Al2NP (P3m1, no. 156) (at a pressure of 7.5 GPa) was studied in DFT-r2SCAN, where its relative change in volume ΔV/V0 equals -5.356 %.
β-KrF2 (P42/mnm) (at 0.5 GPa) was studied in r²SCAN+rVV10, where its relative change in volume ΔV/V0 equals -2.674 %.